First-principles data

Compound; Symmetry; Functional; Reflectance at a wavelength of 450 nm [%]; Reflectance at a wavelength of 550 nm [%]; Reflectance at a wavelength of 633 nm [%]; Reflectance at a wavelength of 650 nm [%]
Y2Fe3Ir; P63/mmc; DFT-r2SCAN; 52; 50; 57; 58